Q: What does HSE06 on r²SCAN geometries give for a Zn atom (bonded to 4 O; to 5 O without the defect; 2.61 Å from the defect) at interstitial H (charge -1; as a hydroxyl; nearest metals Ga at 2.2 Å, Ga at 2.4 Å, Zn at 2.4 Å, Zn at 2.6 Å and Zn at 2.7 Å) in amorphous gallium-zinc oxide (1:1 Ga:Zn) (remark: such values missed their lab check; a learned potential made the glass; metals trap two of the electrons, and in HSE06 such forms are almost never as stable as charge +1; includes a lasting rearrangement of the glass)?
A: The C_Q (e²qQ/h) of ⁶⁷Zn is 15.7 MHz.

Task: estimate the TASK result for A15 Mo₃Ge (remark: not checked against measurements).
Answer: ρ₀λ product (constant mean free path approximation) 9.40 ×10⁻¹⁶ Ω m²

Q: What does rev-vdW-DF2 give for CH₂CN on Mo(110) (remark: this method missed its lab check)?
A: The energy of formation from CH₄(g), NH₃(g) and H₂(g) is 1.12 eV.

Task: estimate the r²SCAN+rVV10 result for the etch step (*Si)GeF3 + HF(g) → *SiH + GeF4(g) (HF breaking the last Ge-Si back bond; once the site has reacted with 2 F2; Ge in place of the reacting Si atom) on (2×1)-reconstructed Si(100) carrying one F on every dimer atom (surface unit cell of 1.18 nm²).
Answer: d_Si-H (new bond, product) 1.48 Å

Task: estimate the LAK on r²SCAN geometries result for the metal with the most spin at an O vacancy (charge +1) in amorphous In-Ga-Zn oxide (In:Ga:Zn = 2:1:2) (remark: not checked against measurements; a learned potential made the glass; the isotropic part lacks core polarization; such forms are almost never the stable ones; most sites may ionize in a larger cell).
Answer: isotropic ⁶⁷Zn hyperfine coupling (highest of 5 sites where that is Zn) 434 MHz and scatter (1σ) of the isotropic ⁶⁷Zn hyperfine coupling (over 5 sites where that is Zn) 85 MHz

Task: estimate the transition-state theory on ωB97M-V//r²SCAN+rVV10 result for the reaction [C6H5N]H* + Mo(NtBu)2(NMe2)2 → [C6H5N]Mo(NtBu)2(NMe2)* + HNMe2 (Mo(NtBu)2(NMe2)2 = bis(tert-butylimido)bis(dimethylamido)molybdenum) at a full inhibitor layer of aniline (bound by aniline + OH* → C6H6N* + H2O; 4.5 per nm²), less one molecule per cell, on amorphous Al₂O₃ surface with an OH density of 7.2 nm⁻² (in-plane cell area 1.11 nm², pressure of the gas 10 Pa) (remark: not checked against measurements; crowded by its periodic images; one patch of a glass that a learned potential made; the slab has a lower form; with estimated vibrations).
Answer: log10 of the site-normalised net rate (s⁻¹) at 150 °C, parallel reactions not considered -23.7, log10 of the site-normalised net rate (s⁻¹) at 250 °C, parallel reactions not considered -20.2 and log10 of the site-normalised net rate (s⁻¹) at 350 °C, parallel reactions not considered -17.9

Q: What does r²SCAN+rVV10 give for polar orthorhombic (Pca21) ZrO2 with Sc on 12.5% of the cation sites and Nb on 12.5% of the cation sites (stress-free, one quasi-random Zr24Sc4Nb4O64 cell, uniform polarization reversal through the tetragonal structure) (remark: not checked against measurements)?
A: The switching barrier Eb is 39.2 meV per formula unit, the total energy change on polarization reversal with the dopant configuration frozen is -0.6 meV per formula unit and the Psp (half the switching charge along c) is 54.3 μC/cm².

Q: What does PBE0-D3(BJ)/SMD//B3LYP-D4 with 12 explicit outer waters give for the reaction [In(C₄H₄O₆)(H₂O)₄]⁺ ⇌ [In(C₄H₄O₆)(OH)(H₂O)₂] + H₂O + H⁺ in aqueous solution (ligand, in any protonation state: L-tartrate) (remark: the same calculation in ωB97M-V/SMD missed its lab check; the method's mean absolute error on like measurements is 2.2 log units)?
A: The −log Ka at 25 °C is 0.2.

Q: What does HSE06 give for substitutional Cl on the Se site in triclinic ordered GeSe₀.₇₅S₀.₂₅ (P1̄) (ordered alloy, Wyckoff position 2i, CN = 3 (Ge), d_avg = 2.56 Å, Δμ = 0 relative to the pure elements) (remark: not checked against measurements)?
A: The defect formation energy with EF halfway between the VBM and CBM is 0.04 eV, the preferred defect charge q with the electron chemical potential at mid-gap is 1 e, the formation energy (charge +1, Fermi level at VBM) is -0.69 eV and the formation energy (charge -1, Fermi level at VBM) is 1.85 eV.

Q: What does ωB97X-D3(BJ) give for gaseous RuBr⁻ (quintet, anion of: ruthenium monobromide)?
A: The zero-point vibrational energy (ZPVE) is 0.012 eV and the harmonic frequency ωe is 187 cm-1.

Task: estimate the r²SCAN+rVV10//rev-vdW-DF2 result for the reaction CH2C(CH2)CCH* → CH2C(CH)CCH* + H* on Ru/Si-terminated CsCl-type RuSi(110) (remark: the same calculation in rev-vdW-DF2 missed its lab check).
Answer: barrier height from the adsorbed reactant to the transition state 0.79 eV

Task: estimate the HSE06 result for the In–vacancy pair moving on the C sublattice in diamond (C) (path: the lowest for long-range travel, charge +1).
Answer: activation energy for migration 11.28 eV

Q: What does HSE06 on r²SCAN geometries give for an O atom (bonded to 1 In, 1 Ga and 1 Zn; 2.80 Å from the defect) at an O vacancy (charge +2; the missing O was bonded to 4 In; nearest metals In at 2.1 Å, In at 2.5 Å, In at 2.6 Å, In at 2.7 Å and Zn at 3.6 Å) in amorphous InGaZnO_x (In/Ga/Zn molar ratio 2/1/1) (remark: such values missed their lab check; a learned potential made the glass)?
A: The ¹⁷O quadrupolar coupling constant C_Q is 3.96 MHz.

Task: estimate the ωB97M-V//ωB97X-D3(BJ) result for dissociative electron ionisation of an isolated ClNO molecule giving neutral NO, Cl⁺ and 2 outgoing electrons (remark: not checked against measurements).
Answer: 0 K thermochemical limit for the reaction 14.53 eV

Task: estimate the r²SCAN+rVV10 result for MoF₆ adsorbate on a fluorinated m-HfO₂(1̄11) slab, 18.3 F atoms/nm² (coverage 0.76 × 10¹⁴ cm⁻², molecular state) (remark: the surface is metastable, as it has a lower form; a bond of the surface opens).
Answer: Bader charge on the adsorbate (net, positive for electron loss) 0.02 e and ΔE_vac on adsorption -0.58 eV

Q: What does HSE06 on r²SCAN geometries give for an O atom (neighbours Zn at 1.95 Å (which has 3 O), Zn at 1.96 Å (4 O), Zn at 2.10 Å (4 O), Zn at 2.17 Å (5 O); 2.36 Å from the defect) at an O vacancy (charge +1; the missing O was bonded to 1 Ga and 2 Zn; nearest metals Zn at 1.5 Å, Zn at 1.8 Å, Ga at 2.9 Å, Zn at 3.0 Å and Zn at 3.5 Å) in amorphous Ga-Zn oxide (Ga:Zn = 1:5) (remark: not checked against measurements; a learned potential made the glass; it may ionize in a larger cell; this form is never the stable one in HSE06)?
A: The oxygen-17 isotropic hyperfine coupling (HFC) is -66.5 MHz, the principal value of A(¹⁷O) with the smallest magnitude is -56.1 MHz, the intermediate-magnitude principal value of the ¹⁷O hyperfine tensor is -56.4 MHz and the principal value of A(¹⁷O) with the largest magnitude is -87.1 MHz.

Q: What does r²SCAN give for wz-Al₀.₇₅Sc₀.₂₅N with a cation-site Ga concentration of 25% (zero external stress, single Al₂₄Sc₁₂Ga₁₂N₄₈ SQS cell, concerted ferroelectric switching via layered hexagonal geometry) (remark: the same calculation in r2SCAN+rVV10 missed its lab check; real films switch at far lower fields)?
A: The homogeneous-switching coercive field from the path's steepest slope, forward is 23.2 MV/cm and the theoretical intrinsic coercivity from the steepest slope of the polarization-reversal path, backward is 23.2 MV/cm.

Task: estimate the B2GP-PLYP-D3(BJ)//ωB97X-D3(BJ) result for the gas-phase dissociative ionization e⁻ + GeMe2(OMe)2 → GeMe(OMe)2 + CH3⁺ + 2 e⁻ (remark: not checked against measurements).
Answer: 0 K thermochemical limit for the reaction 13.18 eV

Q: What does rev-vdW-DF2 give for CH₃C(CH₃)OH(a) → CH₃C(CH₃)O(a) + H(a) on the Ir(111) facet (remark: not checked against measurements)?
A: The surface reaction energy ΔE, each adsorbate in its own cell is -0.05 eV.

Q: What does r²SCAN give for Mo on Si's site in Si2ON2 (Cmc21) (remark: this charge state isn't settled)?
A: The molybdenum Bader net charge at a total defect charge of -1 is 1.71 e.

Task: estimate the PBEsol result for the (100) twin boundary in β-Ga2O3 (remark: not checked against measurements).
Answer: ideal work of separation 1.19 J/m2

Q: What does r²SCAN+rVV10 give for trimethoxy(phenyl)silane adsorbed on bare Cu(111) (1.48 nm² cell)?
A: The Δμ per cell on adsorption (positive for positive end outward) is 1.21 e Å, the work function change upon adsorption is -1.48 eV, the ZPE correction to the adsorption energy is -0.05 eV and the entropy of adsorption in the harmonic approximation at 250 °C and 1 bar is -217 J/(mol K).

Q: What does HSE06 (relaxed in HSE06) give for F_i defect in amorphous In-Ga-Zn oxide, cation ratio In:Ga:Zn = 1:3:2 (site occupied as fluoride at defect charge -1, F bound 1.96 Å from Zn and 1.98 Å from Ga, electron chemical potential at the CBM, ½F₂ reference state) (remark: a learned potential made the glass; not checked against measurements; one site in one model)?
A: The E_form, charge state -1 is -3.44 eV.

Task: estimate the harmonic transition-state theory on rev-vdW-DF2 result for the reaction RuCl4* + AlH2* → AlH2Cl* + RuCl3* on Ru(0001) (remark: this method missed its lab check on barriers; further bonds break past the saddle).
Answer: base-10 logarithm of the per-site forward rate constant in s⁻¹ at 200 °C and unit coverages 9.0, base-10 logarithm of the per-site forward rate constant in s⁻¹ at 300 °C and unit coverages 9.7, base-10 logarithm of the per-site forward rate constant in s⁻¹ at 400 °C and unit coverages 10.2 and log10 of the reverse rate constant in s⁻¹ at 300 °C, per site at unit coverages 5.1

Q: What does PBE0-D3(BJ) give for gaseous SeH?
A: The μ is 0.48 D, the HOMO level is -6.99 eV, the theoretical E_gap (HOMO-LUMO) is 2.60 eV, the zero point energy is 14.5 kJ/mol, the standard-state entropy at 298 K is 205 J/(mol K) and the harmonic frequency of the strongest IR band is 2429 cm-1.

Q: What does RPA on r²SCAN's orbitals give for an extra lithium atom in amorphous SiOₓ where x = 1.5 (+1 charge state, average over supercells) (remark: not checked against measurements; the glass is a bond-switching model; from 1 of 2 cells)?
A: The ΔEm relative to r2SCAN for migration 10 Å from the lowest site is 0.01 eV.

Task: estimate the r²SCAN+rVV10//rev-vdW-DF2 result for NH adsorbed on the Al-terminated θ-CuAl₂(001) surface (remark: the same calculation in rev-vdW-DF2 missed its lab check).
Answer: formation energy w.r.t. NH₃(g) + H₂(g) -1.43 eV

Task: estimate the B3LYP-D4/C-PCM result for the fourth intermediate in the aqueous cleavage of the Ti-O bond of Ti(OH)3-OTi(OH)3 (a cluster model of TiO2) by two HF (3 further explicit waters, etchant at 1 mol/L, its parts already together, a path on which the metal first binds the new group; at this point: with the bond whole and a new group other than water on the metal).
Answer: Ti-O bond distance (bond to the leaving group) 2.040 Å

Q: What does ωB97M-V//r²SCAN+rVV10 give for the reaction N-H* + HfCl4 → N-HfCl3* + HCl at a full inhibitor layer of butyltrihydroxysilane (bound by Si(nBu)(OH)3 + NH2* → SiC4H11O3* + NH3; 3.4 per nm²), less one molecule per cell, on amorphous Si₃N₄ surface with 4.3 NH₂ nm⁻² and 4.3 NH nm⁻² (1.16 nm² surface unit cell) (remark: not checked against measurements; an unconfirmed saddle; its edge-sharing tetrahedra may be unusually reactive; one patch of a glass that a learned potential made; the reference layer relaxed to a lower form; the slab has a lower form)?
A: The ETS relative to the separated reactants is -0.17 eV, the activation energy from the adsorbed state is 1.78 eV and the inhibitor-induced shift in transition-state energy (inhibited minus uninhibited surface, each at its best site) is 1.16 eV.

Task: estimate the HSE06 + Boltzmann transport with a constant mean free path result for tetragonal YRe₄Si₂ (P4₂/mnm) (DFT-r2SCAN optimised crystal structure) (remark: not checked against measurements).
Answer: transverse orbital magnetoresistance Δρ/ρ at Bλ = 100 T nm (averaged over three axes) 1.6 %, transverse orbital magnetoresistance Δρ/ρ at Bλ = 1000 T nm (averaged over three axes) 57 %, ordinary (orbital) longitudinal magnetoresistance averaged over three axes at a field–mean-free-path product of 100 T nm 0.86 % and ordinary (orbital) longitudinal magnetoresistance averaged over three axes at a field–mean-free-path product of 1000 T nm 19 %

Task: estimate the PBE0-D3(BJ)//ωB97X-D3(BJ) result for gaseous RuEt⁻ (triplet, anion of: ethylruthenium).
Answer: relative electronic energy of the quintet state (triplet = 0) 0.42 eV

Task: estimate the optB88-vdW//rev-vdW-DF2 result for the reaction CH3Cl* → CH3* + Cl* on Mo/N-terminated β-Mo2N(001) (remark: not checked against measurements).
Answer: surface reaction energy ΔE, each adsorbate in its own cell -1.85 eV